Crystal & Symmetry & System & observed & Functional & Remark & Result \\
\hline
MnFe4Pt3Pd4 & Pmmm & on the lattice of MnFe4Pt3Ni4 & - & r2SCAN & - & mean distance to the nearest neighbour 2.583 Å; mean distance from the Pd site to its 12 nearest neighbours 2.626 Å \\
orthorhombic MgZnLa$_2$Al$_2$ & Immm, orthorhombic & - & - & r2SCAN & - & density 4.663 g/cm³; mean distance to the nearest neighbour 2.904 Å; lattice constant a 4.218 Å; lattice constant b 4.533 Å; lattice constant c 15.70 Å; mean distance from the Al site to its 9 nearest neighbours 3.046 Å \\
cubic MgCr$_5$S$_8$ & F$\bar{4}$3m, cubic & - & - & PBEsol+SOC & - & calculated band gap 0.0 eV \\
cubic HfGaIr$_2$ & Fm$\bar{3}$m, cubic & - & - & r²SCAN+rVV10 & - & density of states within about 0.2 eV of the Fermi level 0.987 states/eV per atom; mean Fermi velocity 2.741 10⁵ m/s \\
trigonal HfSn$_3$S$_7$Te & P3m1, trigonal & - & - & TPSS & doubtful: it includes the strain energy of another functional's geometry & formation energy -0.6 eV/atom \\
tetragonal Li$_2$KICl$_2$ & I$\bar{4}$2m, tetragonal & - & - & PBEsol & - & lowest optical phonon at the zone centre (negative if imaginary) 34.35 cm⁻¹; mean electronic relative permittivity 2.868; long-wavelength refractive index (mean over directions) 1.694; birefringence (extraordinary less ordinary index) 0.003 \\
rock-salt InN & Fm-3m & - & InN (P63mc): Debye temperature = 660 K (calorimetric, fit over narrow temperature range, heat capacity Debye fit) & HSE06 & - & Poisson's ratio (Hill average) 0.256; longitudinal speed of sound in a polycrystal 6.322 km/s; transverse speed of sound in a polycrystal 3.621 km/s; elastic Debye temperature 516.5 K \\
monoclinic In$_4$Ge$_4$Te$_3$S & Pm, monoclinic & - & - & PET-OMat-S+D3(BJ) (machine-learned potential) & - & shear modulus (Hill average) 17.06 GPa; Young's modulus (Hill average) 42.99 GPa; Poisson's ratio (Hill average) 0.260 \\
3R-InSe & - & +2.4% (10$\bar{1}$0) biaxial strain, out-of-plane dimension fixed & unstrained InSe (rhombohedral, R3m): smallest direct gap = 1.35 eV & GW (G0W0@r²SCAN) & - & calculated smallest direct gap 1.384 eV \\
tetragonal Ce$_2$CoRuSi$_2$ & P$\bar{4}$m2, tetragonal & - & - & MACE-MPA-0 (machine-learned potential) & - & bulk modulus 68 GPa \\
hexagonal SrFe$_2$O$_6$ & P6$_3$/mcm, hexagonal & - & - & N12 & not the ground state & lowest optical phonon at the zone centre (negative if imaginary) -138.9 cm⁻¹ \\
rhombohedral Pb$_3$CdS$_4$ & R$\bar{3}$m, rhombohedral & - & - & PET-OMAD-S (machine-learned potential) & - & lowest optical phonon at the zone centre (negative if imaginary) 39.71 cm⁻¹ \\
double perovskite Sr$_2$AlTaO$_6$ & - & under biaxial strain of +1.5% in the (110) plane & - & LDA & - & calculated smallest direct gap 3.491 eV \\
tetragonal Sc$_2$HfZr$_3$Zn$_6$ & I4mm, tetragonal & under biaxial strain of +2% in the (001) plane & - & AM05 & - & density of states within about 0.4 eV of the Fermi level 0.743 states/eV per atom \\
tetragonal BaNa$_4$Y$_4$ & I4/mmm, tetragonal & - & - & PBEsol & - & volume 34 Å³/atom \\
tetragonal HfWN & P4/nmm, tetragonal & - & - & BEEF-vdW & - & elastic constant C33 461.9 GPa; elastic constant C44 133.1 GPa; Poisson's ratio (Hill average) 0.266; longitudinal speed of sound in a polycrystal 5.481 km/s; transverse speed of sound in a polycrystal 3.095 km/s; elastic Debye temperature 431.6 K \\